Calculated properties

HSE06 ΔSCF on r2SCAN+rVV10 geometries predicts that a surface N atom (bonded to 2 H, and to C of the adsorbate; 1.7 Å above the adsorbate-free surface's top heavy atom) beside reacted MeCHO (turned into C2H6NO (with NH2 from the slab, on Si)) on β-Si3N4 (0001) with surface densities of 6.0 nm⁻² for NH2 and 6.0 nm⁻² for NH (at a coverage of 0.67/nm²) (remark: its lab check passed, but had no case like this; other products may be lower) has a core-level N 1s binding energy (from the vacuum level of the adsorbate-free surface, calibrated to one measured line) of 403.15 eV and a core-level N 1s binding-energy shift (relative to the substrate's own line) of 2.71 eV.
r2SCAN ΔSCF on r2SCAN+rVV10 geometries predicts that an N atom (in a molecule with no bond to the surface; bonded to 2 N) of intact adsorbed benzotriazole on amorphous SiO2 with 4.1 Si-CH3 groups/nm² (at a coverage of 0.69/nm²) (remark: its lab check passed, but had no case like this; one small patch, and a learned potential made the glass) has a core-level N 1s binding energy (from the vacuum level of the adsorbate-free surface, calibrated to one measured line) of 404.88 eV.